First-principles data

4H-SiC, phosphorus-on-silicon substitution next to the carbon self-interstitial, 4H polytype, charge +1, spin 1, on the hexagonal site of Si, about Cs symmetry, nucleus: C with 1 C at 1.36 Å, 1 P at 1.70 Å and 1 Si at 1.82 Å, part of the defect, 1.36 Å from the atom with the most spin / PBEsol on HSE06 geometries / isotropic ¹³C hyperfine coupling constant 14.1 MHz / b(¹³C) (where A∥ = a + 2b) 20.4 MHz / net spin within the atom's Voronoi cell 0.541 electrons